{"compound": "pristine tungsten (110) substrate", "system": "surface W atom (bonded to 10 W, and to S of the adsorbate; level with the adsorbate-free surface's top heavy atom; one of 2 alike) beside reacted HexSH (split into C6H13S (on W) and H (on W)), coverage 0.88 per nm²", "method": "r2SCAN on r2SCAN+rVV10 geometries", "remark": "other products may be lower", "atoms-in-molecules (AIM) charge on W in the ground state [e]": 0.14, "Bader charge on core-ionised W, counting the hole's positive charge [e]": -0.43, "initial-state ΔBE(W 4f7/2) range across like atoms (max − min) [eV]": 0.06}